Calculated properties

non-crystalline In-Zn oxide of metal composition In:Zn = 1:5, Zn atom (bonded to 4 O at 1.91 to 2.01 Å) (the lower in coupling of 2 such), pristine, quenched model 3 by LAK on r2SCAN geometries (remark: such values missed their lab check; a learned potential made the glass) -> ⁶⁷Zn NMR quadrupolar coupling parameter C_Q 17.7 MHz
non-crystalline Ga-Zn oxide of metal composition Ga:Zn = 1:2, Zn atom (bonded to 3 O and 1 H; to 4 O without the defect; 1.76 Å from the defect) at interstitial H (charge -1; as H on metal; nearest metals Zn at 1.7 Å, Zn at 1.8 Å, Zn at 2.7 Å, Zn at 3.0 Å and Zn at 3.3 Å) by HSE06 on r2SCAN geometries (remark: such values missed their lab check; a learned potential made the glass; usually not the lowest form at this charge; includes a lasting rearrangement of the glass) -> ⁶⁷Zn NMR quadrupolar coupling parameter C_Q 13.7 MHz
non-crystalline In-Zn oxide of metal composition In:Zn = 1:3, Zn atom (bonded to 5 O; 3.37 Å from the defect) at an O vacancy holding one H (charge -1; as H on metal; the missing O was bonded to 3 In and 1 Zn; nearest metals In at 1.6 Å, In at 2.0 Å, Zn at 2.3 Å, In at 2.7 Å and In at 3.6 Å) by r²SCAN (remark: such values missed their lab check; a learned potential made the glass; it may ionize in a larger cell; metals trap two of the electrons, and in HSE06 such forms are almost never as stable as charge +1) -> ⁶⁷Zn NMR quadrupolar coupling parameter C_Q 22.0 MHz, quadrupole asymmetry parameter η 0.29
In-Ga-Zn oxide (amorphous, 5:1:6 metal atomic ratio), Zn atom (bonded to 5 O; 2.75 Å from the defect) at an O vacancy with one H 2.4 Å away (charge -1; as H on metal; the missing O was bonded to 1 In and 2 Zn; the metals nearest to the vacant site are Zn at 1.5 Å, Zn at 1.6 Å, In at 2.4 Å, Zn at 2.8 Å and Zn at 2.9 Å) by HSE06 on r2SCAN geometries (remark: such values missed their lab check; a learned potential made the glass; it may ionize in a larger cell; metals trap two of the electrons, and in HSE06 such forms are almost never as stable as charge +1) -> ⁶⁷Zn NMR quadrupolar coupling parameter C_Q 21.3 MHz